Calculated properties

formula & symmetry & case & functional & remark & emission linewidth at 0 K for hole capture by the 0 charge state [eV] \\
\hline
monoclinic hafnia & P2$_1$/c & N-for-O substitution next to a N-for-O substitution, on the O site with 3 Hf neighbours at a mean 2.08 Å and the O site with 3 Hf neighbours at a mean 2.08 Å, net spin 1 μB at charge +1 and 0 μB at charge 0 & HISS & it has rearranged away from the named sites; one charge is never the lowest (negative U); the host also self-traps holes; such values missed their lab check & 0.57 \\